First-principles data

Task: estimate the PBEsol result for the (101) surface of Ti4Ru5Al (space group P4/mmm) (11.9 Å film).
Answer: vacuum work function 3.69 eV

Q: What does MACE-MPA-0 (machine-learned potential) give for the neutral Nb vacancy (V(Nb)) in NbCo7 (space group Fm-3m) (32-atom cell, Nb-rich)?
A: The formation energy E_f is 1.81 eV.

Task: estimate the HSE06 result for Pb2SeTe (space group I41/amd).
Answer: median optical transition energy E_med 2.622 eV

Task: estimate the HSE06 result for Se substituting for Br in Cs2NiBrCl5 (space group I4mm) (1 in 4).
Answer: calculated largest gap near EF 0.723 eV, M_tot per cell 3 μ_B and maximum spin magnetic moment on a single atom 1.047 μ_B

Task: estimate the LDA result for a C substitutional on N (C(N)) (next to 1 In and 5 Sc) in Sc4InGaN6 (space group Pm) (1 in 12) (remark: doubtful: it includes the strain energy of another functional's geometry).
Answer: energy of substitution 4.46 eV

Task: estimate the PBEsol+D3(BJ) result for In4Sb2Te9 (space group C2/m).
Answer: DOS within ~0.4 eV of EF 0.318 states/eV per atom

Q: What does r2SCAN-L give for a neutral Y-on-Mg antisite defect (Y(Mg)) in MgY2N (space group P63/mmc) (32-atom cell)?
A: The DOS within ~0.4 eV of EF is 0.877 states/eV per atom.

Task: estimate the SevenNet-0+D3(BJ) (machine-learned potential) result for Hg substituting for Ag in AgC4N3 (space group Ima2) (1 in 4).
Answer: energy of substitution 0.14 eV

Q: What does PBEsol give for a neutral Ga-on-Ti antisite defect (Ga(Ti)) in Ti3Ir2Ga3 (space group P-62m) (24-atom cell, from the pure elements)?
A: The formation energy E_f is 1.21 eV.

Task: estimate the r²SCAN result for LaAu2ZnGa (100) (space group I-4m2) (4.3 Å film).
Answer: DOS within ~0.2 eV of EF 1.168 states/eV per atom

Task: estimate the PBEsol result for W2Ru2Cu3Ni (space group Fmmm).
Answer: ΔHf 0.20 eV atom⁻¹

Task: estimate the HSE06 result for K2Li2ThS4 (space group C2/m).
Answer: ΔHf -1.73 eV atom⁻¹